LaPd2 (Pnma) by r²SCAN => magnetic moment per atom 0.0 μB per atom
Ti2Pb6SrBa7O24 (R32, No. 155) by HSE06 => magnetic moment per atom 0.0 μB per atom